Simulation summary

## an adlayer of BH on Mo(111), 1.2 nm² cell
r²SCAN+rVV10//rev-vdW-DF2 results
remark: at best metastable in rev-vdW-DF2; a forced packing, past saturation
mean formation energy per adsorbate (23.3 per nm², against BH3(g) and H2(g)): -1.42 eV

## BH/Rh(211), 1.07 nm² cell
r²SCAN+rVV10//rev-vdW-DF2 results
remark: the surface itself rearranges; the slab's lower magnetic state isn't used
mean formation energy per adsorbate (23.4 per nm², against BH3(g) and H2(g)): -1.62 eV

## adlayer of dmpd on Ru(10-11), 1.59 nm² cell, dmpd: 2,4-dimethylpentadienyl
RPBE//rev-vdW-DF2 results
remark: not checked against measurements; a forced packing, past saturation
mean formation energy per adsorbate (3.2 per nm², against CH4(g) and H2(g)): 8.10 eV
mean formation energy per adsorbate (3.8 per nm², against CH4(g) and H2(g)): 8.83 eV

## adlayer of TiCp on N/Ti-terminated TiN(100), 1.07 nm² cell
rev-vdW-DF2 results
remark: not checked against measurements
mean formation energy per adsorbate (0.9 per nm², against Ti(s), CH4(g) and H2(g)): 5.22 eV
mean formation energy per adsorbate (2.8 per nm², against Ti(s), CH4(g) and H2(g)): 4.32 eV
mean formation energy per adsorbate (3.7 per nm², against Ti(s), CH4(g) and H2(g)): 4.28 eV
mean formation energy per adsorbate (4.7 per nm², against Ti(s), CH4(g) and H2(g)): 4.74 eV
mean formation energy per adsorbate (5.6 per nm², against Ti(s), CH4(g) and H2(g)): 5.13 eV

## iridium (111) substrate carrying an adsorbed layer of atomic boron, 1.03 nm² cell
optB88-vdW//rev-vdW-DF2 results
mean formation energy per adsorbate (1.0 per nm², against BH3(g) and H2(g)): -1.31 eV
mean formation energy per adsorbate (3.9 per nm², against BH3(g) and H2(g)): -1.20 eV
mean formation energy per adsorbate (7.8 per nm², against BH3(g) and H2(g)): -1.11 eV
mean formation energy per adsorbate (9.7 per nm², against BH3(g) and H2(g)): -1.09 eV
mean formation energy per adsorbate (11.6 per nm², against BH3(g) and H2(g)): -1.11 eV
mean formation energy per adsorbate (23.3 per nm², against BH3(g) and H2(g)): -0.99 eV

## layer of SiH adsorbed on the silicon-terminated (210) face of HfSi (indexed with b < c < a), 1.07 nm² cell
rev-vdW-DF2 results
remark: not checked against measurements
mean formation energy per adsorbate (14.0 per nm², against SiH4(g) and H2(g)): -0.26 eV
mean formation energy per adsorbate (15.0 per nm², against SiH4(g) and H2(g)): -0.19 eV

## adsorbed layer of iodine atoms on the Si termination of C49-TiSi$_2$(021) (lattice constants a < c < b), 1.36 nm² cell
r²SCAN+rVV10//rev-vdW-DF2 results
remark: not checked against measurements; the surface itself rearranges
mean formation energy per adsorbate (8.8 per nm², against I2(g)): -1.16 eV

## Co(0001) with an adsorbed Me-amd layer, 0.85 nm² cell, Me-amd: N,N'-dimethylacetamidinate
optB88-vdW//rev-vdW-DF2 results
remark: not checked against measurements; a forced packing, past saturation
mean formation energy per adsorbate (4.7 per nm², against CH4(g), NH3(g) and H2(g)): 4.25 eV

## SiF/NiSi(010) adlayer (Ni/Si-terminated substrate, axes b < a < c), 1.16 nm² cell
optB88-vdW//rev-vdW-DF2 results
remark: not checked against measurements; lies above a mixture of thinner and denser layers in rev-vdW-DF2
mean formation energy per adsorbate (3.5 per nm², against HF(g), SiH4(g) and H2(g)): -2.06 eV

## nickel (111) substrate carrying an adsorbed layer of atomic phosphorus, 0.85 nm² cell
RPBE//rev-vdW-DF2 results
remark: not checked against measurements
mean formation energy per adsorbate (1.2 per nm², against PH3(g) and H2(g)): -1.16 eV
mean formation energy per adsorbate (4.7 per nm², against PH3(g) and H2(g)): -1.11 eV
mean formation energy per adsorbate (7.1 per nm², against PH3(g) and H2(g)): -1.00 eV
mean formation energy per adsorbate (9.4 per nm², against PH3(g) and H2(g)): -0.86 eV
mean formation energy per adsorbate (11.8 per nm², against PH3(g) and H2(g)): -0.74 eV
mean formation energy per adsorbate (14.2 per nm², against PH3(g) and H2(g)): -0.60 eV

## N(CH$_3$)$_2$ adlayer on the Al-terminated RuAl(100) surface, 1.07 nm² cell
optB88-vdW//rev-vdW-DF2 results
remark: not checked against measurements
mean formation energy per adsorbate (0.9 per nm², against CH4(g), NH3(g) and H2(g)): 0.73 eV
mean formation energy per adsorbate (1.9 per nm², against CH4(g), NH3(g) and H2(g)): 0.69 eV
mean formation energy per adsorbate (2.8 per nm², against CH4(g), NH3(g) and H2(g)): 0.66 eV
mean formation energy per adsorbate (3.7 per nm², against CH4(g), NH3(g) and H2(g)): 0.75 eV
mean formation energy per adsorbate (4.7 per nm², against CH4(g), NH3(g) and H2(g)): 0.79 eV
mean formation energy per adsorbate (5.6 per nm², against CH4(g), NH3(g) and H2(g)): 1.11 eV

## adlayer of MoCp on Si-terminated hexagonal MoSi2(10-11), 1.07 nm² cell
r²SCAN+rVV10//rev-vdW-DF2 results
remark: not checked against measurements; the surface itself rearranges
mean formation energy per adsorbate (4.7 per nm², against Mo(s), CH4(g) and H2(g)): 5.75 eV